First-principles data

formula & symmetry & case & functional & remark & result \\
\hline
ordered Hf₀.₂Ti₀.₈S₀.₈Se₁.₂ & P3m1, #156 & - & HSE06+D3(BJ) & - & lowest zone-center optical phonon frequency (negative if imaginary) 20.04 1/cm \\
ZnIn2SnO6 & R3 & - & DFT (PBEsol) & - & lowest zone-center optical phonon frequency (negative if imaginary) 109.9 1/cm \\
CaSc₂Pt₃ & P4/mmm, #123 & - & HSE12s & - & lowest zone-center optical phonon frequency (negative if imaginary) 54.27 1/cm \\
TaNiGa & F4̄3m, #216 & +1% (001) biaxial strain & optB88-vdW & - & lowest zone-center optical phonon frequency (negative if imaginary) 185.2 1/cm \\
MnMoN2 & P63/mmc & - & DFT (PBEsol) & not the ground state & lowest zone-center optical phonon frequency (negative if imaginary) 95.61 1/cm \\
PtPdPb & C2/m, #12 & - & DFT (r2SCAN) & - & lowest zone-center optical phonon frequency (negative if imaginary) 48.06 1/cm \\
Tl₂In₃P₃S₃ & Pm, #6 & - & DFT (r2SCAN) & - & lowest zone-center optical phonon frequency (negative if imaginary) 24.07 1/cm \\
TiGaSi & Cmcm, #63 & uniaxial strain ε = +1.6% along [010] & DFT (PBEsol) & - & lowest zone-center optical phonon frequency (negative if imaginary) 105.1 1/cm \\
WAgGa & P4/nmm, #129 & - & DFT (PBEsol) & - & lowest zone-center optical phonon frequency (negative if imaginary) 65.39 1/cm; phonon-induced electrical resistivity parallel to the basal plane at 300 K 27.62 uOhm cm; phonon-limited electrical resistivity ρc at 300 K 61.12 uOhm cm; electron-phonon coupling parameter 0.260; mean free path le of conduction electrons at 300 K 9.900 nm \\
BaAu₂PbTe₄ & I222, #23 & with the lattice vectors of BaAu₂GeTe₄ & DFT (r2SCAN) & - & lowest zone-center optical phonon frequency (negative if imaginary) 16.56 1/cm \\
Hf₃S₃SeTe₂ & P31m, #157 & - & HSE06+D3(BJ) & - & lowest zone-center optical phonon frequency (negative if imaginary) 63.86 1/cm \\
NiAuBi₂ & P3̄m1, #164 & with the lattice vectors of NiAuSn₂ & PET-OMat-S (machine-learned potential) & - & lowest zone-center optical phonon frequency (negative if imaginary) 103.2 1/cm \\